DFT results

Compound & Case & Method & Remark & Result \\
\hline
near-interface N_O in an a-HfO$_{2}$/a-InGa$_{3}$Zn$_{2}$O$_{8}$ stack & d = 2.3 Å from interface 1 into a-InGa$_{3}$Zn$_{2}$O$_{8}$, first shell 2 Ga / 1 In & DFT-HSE06 & one site in one model; the glass itself may hold the carrier; includes a wider rearrangement of the stack; not converged with the cell's size; its depth differs with its charge; this method missed its lab check & +4/+1 trap level above the valence band edge of amorphous InGa$_{3}$Zn$_{2}$O$_{8}$ 2.31 eV; (+4/+1) charge transition level below the CBM of amorphous InGa$_{3}$Zn$_{2}$O$_{8}$ 0.55 eV; +4/+1 trap level above the valence band edge of amorphous HfO$_{2}$ 1.82 eV; (+4/+1) charge transition level below the CBM of amorphous HfO$_{2}$ 3.74 eV \\
near-interface N_O in an a-Al$_{2}$O$_{3}$/a-InGa$_{3}$Zn$_{2}$O$_{8}$ stack & site in the amorphous InGa$_{3}$Zn$_{2}$O$_{8}$ film, 6.3 Å off interface 1, bonds to 1 gallium, 2 indium and 1 zinc & TASK & one site in one model; a metastable level in HSE06; includes a wider rearrangement of the stack; a lower state of another sort isn't counted; not converged with the cell's size; an unsure charge correction; the same calculation in HSE06 missed its lab check & +5/+4 trap level above the valence band edge of amorphous InGa$_{3}$Zn$_{2}$O$_{8}$ 1.12 eV; +4/+3 trap level above the valence band edge of amorphous InGa$_{3}$Zn$_{2}$O$_{8}$ 1.58 eV \\